Computed values

- ScPtP (P6₃mc, #186): PBE crystal density 8.77 g cm⁻³, energy relative to competing phases 57 meV per atom, energy of cohesion 5.58 eV atom⁻¹, N(E_F) 0.40 per eV per atom